When a Xe atom (no bond to the surface) of reacted XeF2 (split into Xe (with no bond to the surface) and 2 × F (on Hf)) on hydroxylated monoclinic HfO2(-111) slab carrying 2.3 terminal OH groups, 2.3 bridging OH groups and 2.3 H2O molecules per square nanometer of surface (coverage 0.76 per nm²) is calculated with HSE06 ΔSCF on r²SCAN+rVV10 geometries (remark: not checked against measurements; other products may be lower), the core-level Xe 3d5/2 binding-energy shift (relative to Xe bonded to 2 F in gaseous XeF2) is -4.26 eV.
When a Xe atom (in FXe; bonded to F, and to O of the surface) of reacted XeF2 (split into FXe (on O) and F (on Zn)) on wurtzite ZnO(10-10) face after fluorination to 11.9 F atoms per nm² (coverage 0.75 per nm²) is calculated with r²SCAN ΔSCF on r²SCAN+rVV10 geometries (remark: not checked against measurements; the surface is metastable, as it has a lower form; other products may be lower; less sure, as electrons probably drifted into a level that the hole pulls down), the core-level Xe 3d5/2 binding-energy shift (relative to Xe bonded to 2 F in gaseous XeF2) is -1.51 eV and the final-state (screening) part of the Xe 3d5/2 shift (relative to Xe bonded to 2 F in gaseous XeF2) is -2.10 eV.